[r2SCAN with HSE06 band edges] CoLu on amorphous Al2O3 (remark: a learned potential made the glass; doubtful): p-type barrier height = 5.02 eV